Calculated properties

| Compound | System | Theory | Height of H above the clean surface's top atoms [Å] | Distance from H to the nearest Si [Å] | Bader charge of H [e] |
|---|---|---|---|---|---|
| atomic H on the Si-terminated tetragonal WSi2(112) surface | 1.2 H atoms/nm², most stable site | rev-vdW-DF2 | 1.61 | 1.51 | -0.58 |